Calculations on KAgSe [Cmcm] with HSE06 (remark: without LO-TO splitting) yield a highest optical phonon frequency at Γ of 241 cm^-1.